At the r2SCAN+rVV10 level, a free-standing α-Al2O3(11-20) slab (corundum, R-3c) with 6 cation layers (Miller indices referred to a 4.8 × 4.8 × 13.0 Å cell, 1 NH3 adsorbed per 36 Å² surface cell on each side) (remark: the same calculation in HSE06 missed its lab check; sensitive to the arrangement of H; the k-mesh can miss a band edge) shows an ionization energy from the bulk VBM averaged over both surfaces of 6.70 eV.
At the HSE06 on r2SCAN+rVV10 geometries level, a free-standing (001) slab of monoclinic (P21/c) Hf0.5Zr0.5O2 with 6 cation layers (Hf and Zr ordered in alternating planes, 2 × (O → NH) per face per 27 Å² surface cell) (remark: this method missed its lab check; sensitive to the arrangement of H; the k-mesh can miss a band edge) shows a bulk-referenced IP of the surface with the higher vacuum energy of 6.87 eV and an ionization energy from the bulk VBM at the surface with the lower vacuum level of 6.43 eV.
According to one-shot HSE06 on r2SCAN+rVV10 orbitals and geometries, a free-standing (001) slab of monoclinic (P21/c) ZrO2 with 6 cation layers (2 HF(ads) per side per cell, cell area 27 Å²) (remark: not checked against measurements; sensitive to the arrangement of H; the k-mesh can miss a band edge) has an ionisation energy I (mean of top and bottom faces) of 8.18 eV, a mean electron affinity of the two faces of 2.72 eV and a computed bandgap energy (counting any surface states) of 5.46 eV.
According to one-shot HSE06 on r2SCAN+rVV10 orbitals and geometries, a substrate-free HfO2 film 8 cation layers thick, cut parallel to the (112) plane of the tetragonal P42/nmc crystal (hkl for a 3.6 × 3.6 × 5.2 Å cell, surface substitution of 1 × (2 N for 3 O) per 36 Å² cell per side) (remark: not checked against measurements; the film left that phase as it relaxed, and what it became depends on the search; the k-mesh can miss a band edge) has an ionization potential (IP) at the face with the higher vacuum level of 6.16 eV, an ionization potential (IP) at the face with the lower vacuum level of 6.13 eV, an EEA on the high-vacuum-level side of the film of 1.23 eV, an electron affinity Eea of the termination with the lower vacuum energy of 1.20 eV and a computed bandgap energy (counting any surface states) of 4.93 eV.
At the r2SCAN+rVV10 level, a free-standing (01-11) film of 6 cation layers cut from hexagonal (P-3m1) La2O3 (indexed on a 3.9 × 3.9 × 6.1 Å cell, 2×1 cell, with 1 NH3 taken up on each face per 55 Å² cell) (remark: not checked against measurements; sensitive to the arrangement of H; the k-mesh can miss a band edge) shows an ionisation energy I (mean of top and bottom faces) of 4.80 eV, a mean electron affinity of the two faces of 1.16 eV and a computed bandgap energy (counting any surface states) of 3.64 eV.
At the r2SCAN+rVV10 level, a wurtzite ZnO (0001) slab model (space group P63mc, 4 cation layers, no substrate) ((2×2) surface cell, OH⁻ on the positive face and H⁺ on the negative face, 2 of each added per 36 Å²) (remark: not checked against measurements; sensitive to the arrangement of H; the k-mesh can miss a band edge) shows an ionisation energy EI on the P+ side of 4.24 eV, an ionization energy (IE) at the face with negative polarization charge of 4.98 eV, an electron affinity (positive polarization face) of 2.68 eV, an electron affinity (EA) on the face with negative polarisation charge of 3.42 eV and a computed bandgap energy (counting any surface states) of 1.56 eV.
At the r2SCAN+rVV10 level, a free-standing rutile (P42/mnm) GeO2(110) slab with 4 cation layers (2×1 surface unit cell, area 36 Å², H2O adsorbed on both sides, 1 on each) (remark: not checked against measurements; sensitive to the arrangement of H; the k-mesh can miss a band edge) shows an ionisation energy I (mean of top and bottom faces) of 7.27 eV, a mean electron affinity of the two faces of 4.75 eV and a computed bandgap energy (counting any surface states) of 2.52 eV.
According to HSE06 on r2SCAN+rVV10 geometries, a free-standing (112) film of 6 cation layers cut from anatase (I41/amd) TiO2 (with 1 H2O taken up on each face per 29 Å² cell) (remark: this method missed its lab check; sensitive to the arrangement of H; the k-mesh can miss a band edge) has an ionization energy from the bulk VBM averaged over both surfaces of 8.10 eV.
According to r2SCAN+rVV10, a free-standing (-111) slab of monoclinic (P21/c) HfO2 with 6 cation layers (bare, doped with 1 Y for Hf and 1 interstitial H per 44 Å² cell, dopants in the second cation layer) (remark: not checked against measurements; the k-mesh can miss a band edge) has an ionization energy of the surface near the dopants of 6.75 eV, an ionization potential on the side away from the dopants of 6.69 eV, an electron affinity (EA) at the face closest to the dopants of 2.66 eV, an EA (far face) of 2.60 eV and a computed bandgap energy (counting any surface states) of 4.09 eV.
According to one-shot HSE06 on r2SCAN+rVV10 orbitals and geometries, a wurtzite AlN (10-10) slab model (space group P63mc, 6 cation layers, no substrate) (2×1 surface unit cell, area 31 Å², H2O adsorbed on both sides, 4 on each) (remark: this method missed its lab check; sensitive to the arrangement of H; the k-mesh can miss a band edge) has an ionization energy from the bulk VBM averaged over both surfaces of 7.60 eV.
According to one-shot HSE06 on r2SCAN+rVV10 orbitals and geometries, a wurtzite GaN (11-20) slab model (space group P63mc, 10 cation layers, no substrate) (3 H2O(ads) per side per cell, cell area 29 Å²) (remark: this method missed its lab check; some molecules are loosely bound and turn easily; sensitive to the arrangement of H; the k-mesh can miss a band edge) has a bulk-referenced IP of the surface with the higher vacuum energy of 6.42 eV and an ionization energy from the bulk VBM at the surface with the lower vacuum level of 6.32 eV.
According to r2SCAN+rVV10, a β-Ga2O3(100) slab in vacuum (6 cation layers, bulk space group C2/m) (indexed on a 12.2 × 3.0 × 5.8 Å cell, 2×1 cell, with 1 × (O added as a peroxide) on each face per 35 Å² cell) (remark: the same calculation in HSE06 missed its lab check; the k-mesh can miss a band edge) has an ionization energy from the bulk VBM averaged over both surfaces of 7.95 eV.
At the one-shot HSE06 on r2SCAN+rVV10 orbitals and geometries level, a substrate-free HfO2 film 6 cation layers thick, cut parallel to the (101) plane of the tetragonal P42/nmc crystal (hkl for a 3.6 × 3.6 × 5.2 Å cell, bare, 2 × (Hf → Al) and 1 V_O per 45 Å² cell, dopants mid-slab) (remark: not checked against measurements; the doped film is only metastable; the k-mesh can miss a band edge) shows an ionization potential (IP) at the face with the higher vacuum level of 7.83 eV, an ionization potential (IP) at the face with the lower vacuum level of 7.73 eV, an EEA on the high-vacuum-level side of the film of 2.56 eV, an electron affinity Eea of the termination with the lower vacuum energy of 2.46 eV and a computed bandgap energy (counting any surface states) of 5.27 eV.